When Hf6PtAl2(11-20) surface (space group No. 189) (2 Hf termination above PtAl2 and, on the other side, Hf termination above 2 Hf) is calculated with DFT-r2SCAN, the γ_avg is 2.12 J m-2 and the isotropic part of the mean tensile surface stress is 1.1 N/m. When the (100) surface of wurtz-stannite AgCd2GaSe4 (space group Pmn21) (ending in Se over 2 Cd, from the bulk band edges) is calculated with DFT-HSE06, the E_vac − E_VBM is 6.2 eV. We ran DFT-r2SCAN on LaIrPtAl2(001) surface (space group No. 129) (a half layer of La termination above Al) and found that its work function φ is 2.6 eV. We ran r²SCAN with HSE06 band edges on La on Sr's site in Sr6TiO8 (space group Fm-3m) (remark: further charges may be stable; Its formation energy is below zero at every Fermi level, so either the crystal takes up this defect in bulk, or a competing phase that would limit it isn't listed) and found that its number of unpaired electrons (q = +1) is 0.00 and its number of unpaired electrons (q = 0) is 1. When S migration by the vacancy mechanism in ZrO2 (space group P21/c) (monoclinic, on O's site, paired with a vacancy of O, charge 0) is calculated with DFT-HSE06 (remark: In HSE06, in the smaller cell, the end of a hop relaxed to below the form that HSE06's barrier counts from, so that barrier may be too low by about 0.1 eV), the migration barrier Em in the [0 1 0] direction is 2.60 eV. We ran DFT-HSE06 on Na vacancy in KNa2YSi6O15 (space group Imma) (remark: further charges may be stable) and found that its acceptor ionization energy (0/1-) is 0.76 eV and its (0/1-) charge transition level below the CBM is 5.95 eV. We ran DFT-HSE06 on the (110) surface of Ca3N2 (space group Ia-3) (ending in N over 3 Ca, from the bulk band edges) and found that its E_vac − E_VBM is 3.5 eV. When CsCl-type TaW(111) surface (W termination above Ta) is calculated with DFT-r2SCAN, the work function φ is 4.1 eV. We ran r²SCAN+rVV10 with HSE06 band edges on N substituting for Se (N_Se) in AgCuZnSnSe4 (space group No. 82) (growth conditions giving the lowest defect formation energy) and found that its defect formation energy E^f for a mid-gap Fermi level is 3.21 eV. When K2SnSe3(010) surface (space group No. 2) (K termination above Se, from the bulk band edges) is calculated with r²SCAN+rVV10, the E_vac − E_VBM is 4.5 eV. When BaVOF4 (space group No. 43) is calculated with r²SCAN+U, the formation enthalpy is -3.5 eV per atom. When the F-vacancy pair (F_O–V_O) in θ-Al2O3 (space group No. 12) is calculated with DFT-r2SCAN (remark: at or just beyond a band edge in HSE06), the (1-/2-) charge transition level above the VBM is 6.05 eV. We ran DFT-r2SCAN on the (110) surface of CdSiN2 (space group I-42d) (ending in N over CdSi) and found that its energy of occupied surface states above the valence band maximum is 0.20 eV, its E_CBM − ESS (lowest unoccupied surface state) is 0.10 eV and its scalar surface stress ½ Tr f (positive if tensile) is 0.5 N/m. When Er2O2Se(01-11) surface (space group No. 164) (O termination above Er) is calculated with DFT-r2SCAN, the Δz of surface O (positive away from the slab center) is -0.19 Å. When K substituting for Ba (K_Ba) in BaBi2B4O10 (space group No. 14) is calculated with r²SCAN with HSE06 band edges (remark: further charges may be stable), the number of unpaired electrons (q = 0) is 1 and the number of unpaired electrons (q = -1) is 0.00. We ran DFT-r2SCAN on CaB2C2 (space group No. 140) and found that its formation energy relative to the convex hull is 0.0 meV per atom, its crystal binding energy relative to isolated atoms is 6.37 eV per atom and its density is 2.70 g/cm3. We ran DFT-r2SCAN on the (112) surface of LiBiF4 (space group I41/a) (ending in F over 2 F) and found that its Δz of surface F (positive away from the slab center) is -0.07 Å. We ran DFT-r2SCAN on the random-alloy phase of Co2Fe0.5Zr0.5Al (space group No. 225) and found that its average magnitude of the local Co spin moment (atomic spheres) is 1.06 Bohr magnetons, its average magnitude of the local Fe spin moment (atomic spheres) is 2.97 Bohr magnetons, its average magnitude of the local Zr spin moment (atomic spheres) is 0.21 Bohr magnetons and its average magnitude of the local Al spin moment (atomic spheres) is 0.06 Bohr magnetons. We ran DD-RSH-CAM on Mo on V's site in AlVO4 (space group P-1) (site 2i at 0.48 0.2 0.38) (remark: further charges may be stable) and found that its (1+/0) charge transition level above the VBM is 4.46 eV and its donor ionization energy (1+/0) is 2.15 eV. We ran r²SCAN+rVV10 on BaAs3(100) surface (space group No. 12) (As termination above 2 As) and found that its γ_surf is 0.6 J m-2. When dilute B substituting for Ge (B_Ge) in SrPtGe (space group No. 198) is calculated with DFT-r2SCAN, the ΔH_sol at saturation is 0.27 eV and the solute misfit volume is -16.2 Å³ per solute atom. We ran r²SCAN with HSE06 band edges on Si substituting for B (Si_B) in BaZn(BO3)F (space group No. 174) (growth conditions giving the lowest defect formation energy) and found that its defect formation energy E^f for a mid-gap Fermi level is 2.49 eV. We ran DFT-HSE06 on Cl substituting for O (Cl_O) in rutile TiO2 (remark: further charges may be stable) and found that its luminescence band width at room temperature for capture of a hole by the defect with charge 0 is 0.63 eV. We ran DFT-r2SCAN on Bi3PdO7 (space group No. 20) and found that its average volume per atom is 14 Å³/atom.